According to r2SCAN+rVV10 with HSE06 band edges, the Au(110) (Fm-3m)/Ba3P4(110) (Fdd2) interface (remark: this method failed a lab check: a barrier's change between two metals on one substrate) has an electron barrier height of 0.437 eV and a hole barrier height of 0.634 eV.

At the r2SCAN+rVV10 with HSE06 band edges level, the Zr(10-10) (P63/mmc)/CuAlSe2(110) (I-42d) interface, lattice match 4 (remark: this method failed a lab check: a barrier's change between two metals on one substrate) shows an electron barrier height of 0.744 eV and a hole barrier height of 1.57 eV.

At the r2SCAN+rVV10 with HSE06 band edges level, the Ca2N/α-In2Se3 monolayer (tetrahedral In down) junction (remark: the sheet didn't stay whole; this method failed a lab check: a barrier's change between two contacts, against spectra) shows an electron barrier height of 0.632 eV and a hole barrier height of 0.906 eV.

At the r2SCAN+rVV10 with HSE06 band edges level, the TiAlN2(110) (P4/mmm) [rock salt (100)]/Sb2Se3(101) (Pnma) interface, lattice match 2 (remark: this method failed a lab check: a barrier's change between two metals on one substrate) shows an electron barrier height of -0.0619 eV and a hole barrier height of 1.40 eV.